{"compound": "ZnSiN2", "space_group": "R3m", "system": "-2.25% uniaxial strain along [11-20]", "method": "PBEsol", "length of lattice vector a [Å]": 3.061, "lattice parameter c [Å]": 15.55, "crystal density [g/cm³]": 4.874, "mean nearest-neighbor separation [Å]": 1.771, "d_min(N–first shell) [Å]": 1.651, "maximum first-shell bond length around nitrogen [Å]": 2.089}